Simulation summary

formula  system  method  remark  result
dissociation of adsorbed MoF6 into MoF5* and F* on Si-terminated MoSi2(112) (tetragonal phase) bearing 3.2 N(CH3)2 per nm²  1.24 nm² cell  optB88-vdW//rev-vdW-DF2  the same calculation in rev-vdW-DF2 missed its lab check on clean surfaces' barriers; any barrier to entering the layer is left out; the saddle is mainly another motion than the bond's breaking  ETS relative to the gas-phase reactant -2.34 eV
a Si dangling bond (backed by three O) near the interface of SiO2 on Si(001)  3.1 Å into the amorphous SiO2 from interface 1, total charge 0, reaction: Si• + NH3 → Si-NH2 + H  HSE  one path at one site in one model; the bonds that change differ from those named; the products have a lower arrangement; not checked against measurements  reverse reaction barrier 0.34 eV
fluorinated monoclinic HfO2(-111), with 18.3 F per nm²  intact adsorbed TiCl4, coverage 0.76 per nm²  r²SCAN on r²SCAN+rVV10 geometries  the surface is metastable, as it has a lower form; partly dissociated, with a bond stretched by over 18%; a bond of the surface opens  vacuum level (VL) shift due to the adsorbate, referenced to the adsorbate-free surface 0.19 eV
bare Ta(110)  surface Ta atom (bonded to 10 Ta, and to C of the adsorbate; level with the adsorbate-free surface's top heavy atom; one of 3 alike) beside intact adsorbed aniline, coverage 0.81 per nm²  r²SCAN+rVV10  -  length of the shortest tantalum–tantalum bond 2.73 angstrom; longest Ta-Ta bond distance 3.33 angstrom; surface–adsorbate Ta–C bond length 2.62 angstrom
monolayer MoS2  etch step O3(g) → O (on 1 S) + O2 (near the surface, with no covalent bond to it) (O3 breaking its O-O bond), 1.40 nm² cell  r²SCAN+rVV10  -  zero-point vibrational energy correction to the barrier from the adsorbed state -0.04 eV; ZPE correction to the transition-state energy (vs. separated reactants) -0.01 eV; zero-point energy change upon adsorption prior to reaction 0.04 eV
AlSb  Er at the Al position  r²SCAN+rVV10  -  dNN(Er–Sb) at q = 0 2.87 angstrom; erbium displacement from the lattice site in the 0 charge state 0.26 angstrom
amorphous InGaZnO4 with 6.9 OH per nm²  reaction O-H* + ZrCl4 → O-ZrCl3* + HCl (first ligand exchange), 1.16 nm² cell  RPBE//r²SCAN+rVV10  not checked against measurements; includes a rearrangement of the surface; one patch of a glass that a learned potential made; other bonds change too  pre-reaction adsorption energy (negative = energetically favorable) -0.96 eV
reaction Ta(N(CH3)2)4(NH)* + H* → Ta(N(CH3)2)3(NH)* + HN(CH3)2* on N-terminated ε-TaN(10-11)  -  rev-vdW-DF2  -  d(Ta–N) at the transition state for the bond being cleaved 2.39 angstrom; TS N···H distance (bond formation) 1.31 angstrom; rigid-slab imaginary frequency at the first-order saddle point, given as a positive number 1171 cm-1; Bader charge on the adsorbate in the transition state (net) -0.58 e; ZPE correction to the forward barrier -0.02 eV
α-quartz GeO2  Y at the Ge position, net spin 2 μB at charge +1 and 1 μB at charge 0  HISS  it has rearranged away from the named sites; the same atoms are lower as another defect; the spin is unsure; a real capture probably passes through an excited state; one vibration describes it poorly; such barriers missed their lab check, and real ones can be far lower  electron capture barrier from Marcus theory (initial charge state +1) 1.51 eV; Marcus barrier height for hole trapping at the defect with charge 0 0.00 eV
H-covered Si(111)  reaction GeCl4(g) + H* → GeCl3* + HCl(g) (exchange with a surface group; the two bonds swap partners) at a surface Si atom, 1.15 nm² cell  transition-state theory on r²SCAN+rVV10  not checked against measurements  common logarithm of the barrier-crossing frequency per free site, in s⁻¹, from the gas at 1 Torr and 400 °C -12.1; common logarithm of the barrier-crossing frequency per free site, in s⁻¹, from the gas at 1 Torr and 600 °C -8.6; common logarithm of the barrier-crossing frequency per free site, in s⁻¹, from the gas at 1 Torr and 800 °C -6.4; common logarithm of the barrier-crossing frequency per free site, in s⁻¹, from the gas at 1 Torr and 1000 °C -4.9; log10 of the surface reaction rate constant in s⁻¹, starting from the adsorbed state, at 400 °C -2.8; log10 of the surface reaction rate constant in s⁻¹, starting from the adsorbed state, at 600 °C 0.9
bare β-Ga2O3(010)  etch step *OH + *OH → *O + H2O(g) (H2O forming from OH and a neighbouring OH; once the site has reacted with 2 HF), 1.37 nm² cell  r²SCAN+rVV10  the saddle covers only a later part of the step; the surface is metastable, as it has a lower form  O-H distance at the transition state (a bond that the reaction forms) 1.10 Å; oxygen–hydrogen separation in the transition state for the bond that breaks 1.47 angstrom; O···Ga distance in the TS, shorter of the two bonds that break 1.99 angstrom; O-Ga distance at the TS (longer of the two bonds cleaved) 2.90 angstrom; lower bound on the wavenumber of the unstable (imaginary) mode at the TS 223 cm-1
aqueous cleavage of the Sn-O bond of Sn(CH3)(OH)2-OSn(OH)2CH3 (a cluster model of a tin-oxo resist) by F⁻  3 further explicit waters, etchant at 1 mol/L, a path on which the metal first binds the new group  ωB97M-V/SMD//B3LYP-D4  this method missed its lab check; the change with temperature is unreliable; the metal has fewer neighbors than in many solids, so may react far more easily than its film; the metal may hold too few waters; ωB97M-V's barriers on metals are below measured ones; forms with a further bridge, which can be much lower, were left out  maximum Gibbs energy rise from the reactants or any minimum to a later transition state at 80 °C 30.1 kJ mol⁻¹; log10 of the per-bond transition state theory rate in s⁻¹ at 80 °C in 1 M etchant 8.4